Computed values

Calculations on substitutional Sn on the Sb site (SnSb) in rhombohedral CaZnSbH in R3m, No. 160 (substituted fraction x = 1/8) with HSE06 (remark: doubtful: it includes the strain energy of another functional's geometry) yield a substitution energy of 1.35 eV.
With PBEsol, we obtain for substitutional La on the Lu site (LaLu) in cubic Lu3TlC in Pm-3m, No. 221 (substituted fraction x = 1/24) a substitution energy of 1.03 eV.
With HSE06, we obtain for substitutional Bi on the Hf site (BiHf) in orthorhombic BaHfS3 in Cmmm, No. 65 (substituted fraction x = 1/6) (remark: doubtful: it includes the strain energy of another functional's geometry) a substitution energy of 5.84 eV.
Calculations on substitutional Pb on the Si site (PbSi) in monoclinic BaCuSi2P3 in P21/m, No. 11 (substituted fraction x = 1/8) with HSE06 yield a substitution energy of 1.75 eV.
With r2SCAN+SOC, we obtain for substitutional Au on the Mo site (AuMo) in A15 Mo3Ge (substituted fraction x = 1/24) (remark: doubtful: it includes the strain energy of another functional's geometry) a substitution energy of 2.63 eV.
With r²SCAN, we obtain for Na substituting for Au (next to 10 Au and 2 Sn) in Au5Sn in R32 (1 in 20) a substitution energy of -0.84 eV.
With optB88-vdW, we obtain for substitutional Pd on the Si site (PdSi) (next to 4 Hf and 4 Si) in monoclinic HfSi2 in C2/c, No. 15 (substituted fraction x = 1/20) (remark: doubtful: it includes the strain energy of another functional's geometry) a substitution energy of -0.56 eV.
Calculations on substitutional Zn on the Al site (ZnAl) in rhombohedral LaAlO3 in R-3c, No. 167 (substituted fraction x = 1/14) with LDA (remark: doubtful: it includes the strain energy of another functional's geometry) yield a substitution energy of 6.68 eV.